Simulation summary

orthorhombic Sr<sub>4</sub>InAl<sub>3</sub> (space group Pmm2) / r2SCAN / Drude plasma frequency 2.74 eV / r.m.s. Fermi speed 3.73 ×10⁵ m/s / ρλ 26.1 ×10⁻¹⁶ Ω m² / lowest plasma frequency ω<sub>p</sub> 1.63 eV / maximum plasma frequency 3.27 eV / ρλ product along the best axis 17.8 ×10⁻¹⁶ Ω m²
trigonal PuBrCl (space group P3m1) / r2SCAN+rVV10 / ⟨ε<sub>2</sub>^inter⟩ (800–2500 nm) 12
trigonal Ba<sub>3</sub>As<sub>2</sub> (tribarium diarsenide) (space group P-3m1) / r2SCAN+rVV10 / valence-band separation E<sub>v1</sub> − E<sub>v2</sub> 0.84 eV
Tl3LaTb2Se6 (space group C2/m) / r2SCAN+rVV10 / volume 30 Å^3/atom
tetragonal V<sub>4</sub>Rh<sub>4</sub>Pt<sub>5</sub> (space group I4/m) / r2SCAN / mean Bader charge on vanadium atoms 1.28 e / mean Bader charge on rhodium atoms -0.42 e / mean Bader charge on platinum atoms -0.70 e
rhombohedral K<sub>4</sub>CdP<sub>2</sub> (space group R-3m) / r2SCAN+rVV10 / CBM effective mass 0.30 mₑ
tetragonal EuOBr (europium(III) oxybromide) (space group P4/nmm) / r2SCAN+rVV10 / C<sub>11</sub> 143 GPa / C<sub>12</sub> 37.9 GPa / C<sub>13</sub> 26.3 GPa / C<sub>33</sub> 24.5 GPa / C<sub>44</sub> 25.0 GPa / C<sub>66</sub> 41.7 GPa
orthorhombic Sc<sub>6</sub>Mg<sub>5</sub>Sb (space group Cmmm) / r2SCAN / Sc–Mg nearest-neighbor distance 3.02 angstrom / Sc–Sb nearest-neighbor distance 3.08 angstrom
rhombohedral Rb<sub>4</sub>MnBr<sub>6</sub> (space group R-3c) / r2SCAN+U+rVV10 / formation energy per atom -1.8 eV/atom
triclinic Ni<sub>9</sub>O<sub>10</sub> (space group P-1) / r2SCAN+U / 3d orbital population per Ni atom (occupied states) 8.2 / occupied Ni 3d band center relative to the valence band maximum -2.91 eV / 2p orbital population per O atom (occupied states) 5.2 / occupied O 2p band center relative to the valence band maximum -3.43 eV
orthorhombic AuSb<sub>2</sub> (gold diantimonide) (space group Cmcm) / r2SCAN+rVV10 / Au 5d contribution to N(E<sub>F</sub>) in states per eV per Au atom 0.082 / Sb 5s contribution to N(E<sub>F</sub>) in states per eV per Sb atom 0.039 / Sb 5p contribution to N(E<sub>F</sub>) in states per eV per Sb atom 0.50
Hf3SnO8 (space group P2) / r2SCAN / m<sub>h</sub>* (∥ b) 2.2 mₑ / m<sub>h</sub>* (35° from c) 5.2 mₑ / effective mass of holes at 35° to the bc-plane normal 6.0 mₑ